Simulation summary

| formula | symmetry | functional | C44 [GPa] | C55 [GPa] | C66 [GPa] |
|---|---|---|---|---|---|
| SrZn2AlSi | Imm2 | r²SCAN | 62.6 | 68.0 | 48.8 |